Computed values

| crystal | symmetry | case | functional | result |
|---|---|---|---|---|
| Rh3Cr | P63/mmc | - | r2SCAN | electronic density of states near the Fermi level (within about 0.2 eV) 1.076 states/eV per atom; near-EF spin polarization 26.39 %; maximum spin magnetic moment on a single atom 2.767 Bohr magnetons |
| PbAgSc | F-43m | - | PBEsol | electronic density of states near the Fermi level (within about 0.2 eV) 0.165 states/eV per atom; mean Fermi velocity ⟨vF⟩ 3.611 10⁵ m/s; GH 32.12 GPa; aggregate Young's modulus Y (VRH) 84.60 GPa; elastic constant C11 105.3 GPa; elastic constant C12 63.00 GPa |
| YAg2Zn2 | I4/mmm | +1.2% biaxial strain in the (110) plane | HSEsol | electronic density of states near the Fermi level (within about 0.2 eV) 0.441 states/eV per atom; E_strained − E_unstrained 2.803 meV per atom; ⟨σ∥⟩ (tension positive) 1.849 GPa |
| GaNiY | P-6m2 | - | LDA | electronic density of states near the Fermi level (within about 0.2 eV) 0.782 states/eV per atom; mean Fermi velocity ⟨vF⟩ 4.439 10⁵ m/s |
| VNi | P21/m | -0.8% uniaxial strain along [010] | LDA | electronic density of states near the Fermi level (within about 0.2 eV) 1.239 states/eV per atom; mean Fermi velocity ⟨vF⟩ 2.495 10⁵ m/s; E_strained − E_unstrained 0.686 meV per atom; uniaxial stress (tension positive) -2.612 GPa |
| Y2Al2Se | R-3m | - | HSE12 | electronic density of states near the Fermi level (within about 0.2 eV) 0.263 states/eV per atom |
| AlBa2Si | Amm2 | - | HSE06 | electronic density of states near the Fermi level (within about 0.2 eV) 0.502 states/eV per atom; mean Fermi velocity ⟨vF⟩ 3.737 10⁵ m/s |
| Al3Rh2Ti | P4/mmm | (001) biaxial strain, ε = +0.75% | HSE06 | electronic density of states near the Fermi level (within about 0.2 eV) 0.288 states/eV per atom; E_strained − E_unstrained 1.396 meV per atom; ⟨σ∥⟩ (tension positive) 2.147 GPa |
| VTe4 | P4/mcc | cell parameters taken from TaTe4 | MS2 | electronic density of states near the Fermi level (within about 0.2 eV) 0.404 states/eV per atom |
| CuIrZrMg | F-43m | - | r2SCAN | electronic density of states near the Fermi level (within about 0.2 eV) 0.605 states/eV per atom; mean Fermi velocity ⟨vF⟩ 4.472 10⁵ m/s |
| γ''-Ni3Nb | I4/mmm | ε_[001] = +1%, uniaxial | HSE06 | electronic density of states near the Fermi level (within about 0.2 eV) 0.273 states/eV per atom; mean Fermi velocity ⟨vF⟩ 6.006 10⁵ m/s; E_strained − E_unstrained 0.811 meV per atom; uniaxial stress (tension positive) 2.241 GPa |
| VNb3Si2C2 | P3m1 | - | MS-B86bl | electronic density of states near the Fermi level (within about 0.2 eV) 0.366 states/eV per atom |